Within r2SCAN+rVV10, the band of the O-H stretch of hydrogen-bonded OH bonded to Si (one mode per cell) at the reacting site after the step In-O-H* + HfCl4 → In-O-HfCl3* + HCl (earlier: InMe3 binds at O-H and loses Me as CH4, then H2O replaces the grafted group's Me with OH, releasing CH4 (twice)) on hydroxylated (101) face of α-cristobalite SiO<sub>2</sub> with 4.9 OH nm⁻² present as single silanols (supercell cross-section 1.6 nm²) (remark: such values missed their lab check in r2SCAN+rVV10; the product may have lower forms) is found to have a harmonic vibrational frequency of 3249 cm⁻¹ and a harmonic frequency with H replaced by D of 2374 cm⁻¹.